DFT results

Task: estimate the DFT-PBEsol result for a (100)-oriented Sn2Ag2La surface (I4/mmm, tetragonal) (6.8 Å thick layer).
Answer: E_vac − E_F 3.92 eV

Task: estimate the rMS-RPBEl result for a substitutional gallium impurity at the silicon site (5-fold site) in IrYSi3 (I4mm, tetragonal) (site fraction 1/15).
Answer: density of states N(E) averaged over approximately E_F ± 0.4 eV 0.273 states/eV per atom

Task: estimate the r²SCAN+rVV10 result for a (11-20)-oriented NiCo2Hf3Si3 surface (P3m1, trigonal) (5.9 Å thick layer).
Answer: E_vac − E_F 4.21 eV

Task: estimate the DFT-PBEsol result for a substitutional calcium impurity at the sodium site in elpasolite LaNaCs2Cl6 (site fraction 1/4).
Answer: energy of substitution 0.37 eV

Task: estimate the DD-r²SCANH result for a substitutional copper impurity at the magnesium site in ZnMgSiO4 (Pmc2_1, orthorhombic) (site fraction 1/4).
Answer: calculated gap between the highest occupied and lowest unoccupied levels 5.807 eV, total spin magnetic moment of the cell 1 μ_B and maximum site-projected spin moment 0.809 μ_B

Q: What does DFT-PBEsol give for a neutral Rh vacancy (site 2 of 4) in Sc3Rh7P4 (C2/m) (28-atom cell, from the pure elements)?
A: The formation energy is 1.94 eV.

Task: estimate the DFT (r2SCAN) result for a (100)-oriented Cu2LaP2 surface (P4/nmm, tetragonal) (6.3 Å thick layer).
Answer: surface energy per unit area 0.92 J/m2

Task: estimate the DFT (r2SCAN) result for the (101) surface of NbSiSb (P4/nmm) (9.9 Å film).
Answer: E_vac − E_F 4.79 eV

Q: What does hybrid DFT (HSE06) give for a substitutional sulfur impurity at the selenium site in Al3AgAs2Se2 (P-4m2, tetragonal) (site fraction 1/8)?
A: The calculated maximum gap around the Fermi energy is 2.062 eV and the calculated gap between the highest occupied and lowest unoccupied levels is 2.062 eV.

Q: What does DFT-PBEsol give for AuSrSbSe3 (P2_1/m, monoclinic) (remark: without LO-TO splitting)?
A: The ω_max(Γ) is 196 cm-1.

Q: What does hybrid DFT (HSE06) give for the (001) surface of Ti6C2O (P42/mnm) (4.6 Å film) (remark: doubtful: it includes the strain energy of another functional's geometry)?
A: The surface energy per unit area is 3.29 J/m2.

Q: What does DFT-PBEsol give for a substitutional arsenic impurity at the sulfur site in Ag3SbS2Se2 (C2, monoclinic) (site fraction 1/8)?
A: The energy of substitution is 0.98 eV.